## N4 Y1 Zr5 (C2/m), dilute Fe impurity
r2SCAN results
solution energy of Fe: 2.40 eV
Fe solution enthalpy at saturation: 2.58 eV
ΔV_rel(Fe): -5.5 Å3

## Cd1 Cu2 Ge1 Se1 Te3 (Cm)
HSE06+D3 results
computed Eg (direct): 0.88 eV
computed band gap including spin-orbit coupling: 0.62 eV
density ρ: 6.17 g/cm^3
E_hull (compound itself excluded from the hull): 8 meV/atom